| Formula | Space group | System | Functional | Calculated band gap [eV] |
|---|---|---|---|---|
| Ba2SnTe3 | No. 15 | +1.5% biaxial strain in the (001) plane | PBEsol | 1.54 |
| Co3Ag2Cu2 | I4mm | - | LDA | 0.00 |